DFT results

[LDA] Nb3Mo3AgAl (R3, rhombohedral): average DOS within approximately ±0.4 eV of the Fermi level = 1.076 states/eV per atom